Simulation summary

Q: What does GAM give for B3N2P (I-4m2) (+1.5% biaxial strain in the (110) plane)?
A: The theoretical band gap is 1.36 eV.

Q: What does HISS give for Cu2CdVS2Se2 (Fmm2) (remark: doubtful)?
A: The theoretical band gap is 1.12 eV.

Q: What does LDA give for ScVO2Cl2 (Pmm2, no. 25)?
A: The theoretical band gap is 0.00 eV.

Task: estimate the r²SCAN result for PdGe (P213) (at 15 GPa).
Answer: theoretical band gap 0.00 eV